First-principles data

At the DFT-HSE06 level, an O vacancy with added NH near the interface of amorphous Al2O3 on β-Ga2O3(-201) (1.1 Å into the amorphous Al2O3 from interface 1) (remark: one site in one model; one charge is only metastable; the glass itself may hold the carrier; the passivant doesn't stay bonded at the defect; includes a wider rearrangement of the stack; this method missed its lab check) shows a (+4/+3) charge-state transition level above the valence-band edge of β-Ga2O3 of 0.32 eV.